* TiSiC2 (P63mc, hexagonal): B3LYP theoretical energy gap 2.17 eV